DFT results

When NdRhSi<sub>2</sub>(010) surface [Cmcm, no. 63] (outermost layer Nd, subsurface Si) is calculated with r2SCAN meta-GGA, the work function Φ is 2.32 eV.